{"compound": "PbAu7", "space_group": "Fm-3m", "method": "r2SCAN+rVV10", "calculated band gap [eV]": 0.00}
{"compound": "TaS2", "space_group": "R-3m", "system": "+1.5% shear strain between [11-20] and [0001]", "method": "DFT-LDA", "calculated band gap [eV]": 0.00}
{"compound": "MgAgAs-type PtTiGe", "method": "AM05", "calculated band gap [eV]": 0.87}
{"compound": "InSb (indium monoantimonide)", "space_group": "C2/m", "method": "HSE12s", "calculated band gap [eV]": 0.00, "observed": "InSb (zincblende, F-43m): band gap = 0.17 eV (300 K)"}